With LAK on r2SCAN geometries, we obtain for an O atom (neighbours Ga at 1.88 Å (which has 3 O), Ga at 1.90 Å (4 O), Ga at 1.98 Å (5 O), In at 2.63 Å (6 O); 3.23 Å from the defect) at an O vacancy (charge +1; the missing O was bonded to 1 Ga and 3 Zn; nearest metals Ga at 1.6 Å, Zn at 2.0 Å, Zn at 2.7 Å, Zn at 2.8 Å and Ga at 3.6 Å) in a-InGaZnO4 (remark: not checked against measurements; a learned potential made the glass; this form is never the stable one in HSE06) an isotropic ¹⁷O hyperfine coupling of -25.3 MHz, a principal ¹⁷O hyperfine value (smallest in size) of -14.0 MHz, a principal ¹⁷O hyperfine value (middle in size) of -14.1 MHz and a principal ¹⁷O hyperfine value (largest in size) of -47.8 MHz.